[r²SCAN] Y-substituted polar orthorhombic Hf0.5Zr0.5O2 with Y on 12.5% of cation sites and 3.12% of the O sites vacant to compensate it, epitaxial constraint: polar phase (111), biaxial strain -2%, orientation of lowest energy for this phase, 1 SQS, Hf14Zr14Y4O62 (remark: not checked against measurements): computed band gap (counting any defect levels) = 4.3 eV
[HSE06 on r2SCAN+rVV10 geometries] C-alloyed BaZrO3 perovskite with 1 C on the Zr sublattice per 8 formula units, R3m, stress-free (remark: not checked against measurements; its symmetry isn't settled): computed band gap = 4.9 eV
[HSE06 on r2SCAN+rVV10 geometries] Zn and Zr co-doped wurtzite AlN (16.7% and 16.7% of cation sites, respectively), (0001) film biaxially strained by -2%, one Al32Zn8Zr8N48 SQS, P reversal in 48 f.u., lowest path found, path unconstrained: computed band gap (at the transition state) = 2.8 eV
[HSE06 on r2SCAN+rVV10 geometries] Y-substituted polar orthorhombic HfO2 with Y on 6.25% of cation sites and 1.56% of the O sites vacant to compensate it, (111) film with εxx = εyy = -3% in the film plane, one Hf30Y2O63 SQS supercell, homogeneous reversal via space group Pbcm, O atoms traversing the cation planes: computed band gap (at the transition state) = 4.7 eV
[r2SCAN+rVV10] a (101) superlattice of rutile TiO2 and ZrO2, 1 and 3 cation planes in turn, stress-free, space group Pc (remark: not checked against measurements): computed band gap = 3.1 eV
[DD-PBE0 on r2SCAN+rVV10 geometries] periodic anatase TiO2/HfO2 (100) heterostructure, 2 and 2 cation planes in turn, stress-free, space group Pmna (remark: not checked against measurements; functionals give different space groups): computed band gap = 4.5 eV
[r2SCAN+rVV10] periodic anatase TiO2/ZrO2 (100) heterostructure, 2 cation layers alternating with 2, no applied stress, P2/c space group (remark: not checked against measurements): computed band gap = 3.2 eV
[HSE06 on r2SCAN+rVV10 geometries] Ba-substituted polar orthorhombic HfO2 with Ba on 6.25% of cation sites and 3.12% of the O sites vacant to compensate it, epitaxial constraint: polar phase (001), biaxial strain +2%, orientation of lowest energy for this phase, 1 SQS, Hf30Ba2O62 (remark: not checked against measurements): computed band gap (counting any defect levels) = 5.5 eV
[r2SCAN+rVV10] zinc blende AlN with Zn on 12.5% of the cation sites and Sn on 12.5% of the cation sites, stress-free, one quasi-random Al36Zn6Sn6N48 cell (remark: the same calculation in HSE06 missed its lab check): computed band gap (counting any defect levels) = 2.0 eV
[HSE06 on r2SCAN+rVV10 geometries] planar-constrained hexagonal h-AlN with 16.7% of the cations replaced by Ca and 16.7% by Hf, +3% biaxial strain relative to the wurtzite phase's (0001) plane, one Al32Ca8Hf8N48 SQS cell (remark: this method missed its lab check): computed band gap (counting any defect levels) = 1.9 eV
[r2SCAN+rVV10] a (001) superlattice of perovskite BaTiO3 and BaSnO3, 2 and 2 cation planes in turn, stress-free, space group Amm2 (remark: not checked against measurements): computed band gap = 2.4 eV
[HSE06 on r2SCAN+rVV10 geometries] rock salt AlN with In on 16.7% of the cation sites and Y on 16.7% of the cation sites, stress-free, one quasi-random Al32In8Y8N48 cell (remark: this method missed its lab check): computed band gap (counting any defect levels) = 3.6 eV
[r²SCAN] polar orthorhombic (Pca21) Hf0.5Zr0.5O2 with Y on 6.25% of the cation sites and Ta on 6.25% of the cation sites, clamped to the polar phase's (001) plane at 0% biaxial strain, in its own lowest orientation, one quasi-random Hf14Zr14Y2Ta2O64 cell (remark: not checked against measurements): computed band gap (counting any defect levels) = 4.2 eV
[DD-PBE0 on r2SCAN+rVV10 geometries] Pb-alloyed SrTiO3 perovskite with 6 Pb on the Sr sublattice per 8 formula units, one special quasirandom structure, stress-free, space group P4mm (remark: not checked against measurements): computed band gap = 2.8 eV
[HSE06 on r2SCAN+rVV10 geometries] Mg-substituted polar orthorhombic HfO2 with Mg on 6.25% of cation sites and 3.12% of the O sites vacant to compensate it, (001) layer biaxially strained by -2%, one Hf30Mg2O62 quasirandom cell, no configurational averaging (remark: not checked against measurements): computed band gap (counting any defect levels) = 5.5 eV
[LDA] SrTiO3 (perovskite, 8 f.u. cell, 2 Nd in place of Sr, 2 Al in place of Ti), one quasi-random cell, stress-free, space group Amm2 (remark: not checked against measurements; 4f levels left out): computed band gap = 2.0 eV